Computed values

formula  symmetry  system  theory  remark  result
NbSe2IBr  P-1  sheet, 2 layers  HSE06+D3(BJ)  -  electron affinity 3.83 eV
D022 niobium trialuminide  -  substitutional Sc on the Nb site (Sc_Nb), x_Sc = 20%  DFT (r2SCAN)  -  density of states within about 0.4 eV of the Fermi level 0.277 states/eV per atom
Hg2Zn3Se3Te2 (11-20)  R3m, #160  d_slab = 6.3 Å  DFT (r2SCAN)  -  mean distance to the nearest neighbour 2.521 Å; distance between the film's outermost nuclei 5.184 Å; shortest distance between two atoms 2.404 Å
BaMg2Sb2  C2/c  Se substituting for Sb, 1 in 16  hybrid DFT (HSE06)  doubtful  net spin moment of the cell 1 μB